r2SCAN run on FeRhF in No. 10 finished: volume = 12.3 Å³/atom
r²SCAN+U run on Rb2CdMnF6 in Fm-3m finished: volume = 16.2 Å³/atom
r2SCAN run on MnCuAu6 in No. 12 finished: volume = 16.6 Å³/atom
r²SCAN+rVV10 run on Ce(HSeO3)(SeO3) in No. 29 finished: volume = 13.9 Å³/atom
r2SCAN run on Ca8Rh in No. 225 finished: volume = 39.1 Å³/atom
r2SCAN run on Y3Mg3Ir2Al in No. 189 finished: volume = 21.4 Å³/atom
r2SCAN run on Sr4Ca4Mg in No. 139 finished: volume = 45.8 Å³/atom
r²SCAN+rVV10 run on KScGeBr6 in No. 163 finished: volume = 32.8 Å³/atom